{"compound": "orthorhombic F₃Pb₂", "space_group": "Pmc2₁", "method": "r²SCAN+rVV10", "heat of formation [eV atom⁻¹]": -2.31}
{"compound": "monoclinic Sb₂Se₃", "space_group": "C2/m", "method": "G₀W₀@HSE06 with spin-orbit coupling", "signed inversion gap at the G0W0 level (negative when bands are inverted) [eV]": 1.36, "energy margin of the class assignment at the G0W0 level [eV]": 1.36}
{"compound": "ilmenite IrMgO₃", "method": "r2SCAN", "calculated band-gap energy [eV]": 0.00}
{"compound": "tetragonal GaGe₂Ru₃", "space_group": "P4/mmm", "method": "r2SCAN", "mass density [g/cc]": 10.59, "ΔE vs. competing phases [meV atom⁻¹]": 8, "cohesive energy (E_coh) [eV atom⁻¹]": 5.20, "density of states at the Fermi level [per eV per atom]": 0.26}
{"compound": "KBaFe3O6", "space_group": "P21", "method": "r²SCAN+U", "compression modulus [GPa]": 61}
{"compound": "orthorhombic ErFe₃N₄", "space_group": "Cmc2₁", "method": "r2SCAN", "average volume per atom [Å³/atom]": 12.1}
{"compound": "orthorhombic AlB₂₄Ga₅Mo₁₂Ta₆", "space_group": "Pmmm", "method": "r2SCAN", "net magnetization [μ_B/atom]": 0.00}
{"compound": "tetragonal AgSiTa₃", "space_group": "P4/mbm", "method": "r2SCAN", "heat of formation [eV atom⁻¹]": -0.06}